Computed values

NbTa2Ge3Si3 (C2), +1.5% uniaxial strain along [100]; DFT-PBE; computed band gap: 0.00 eV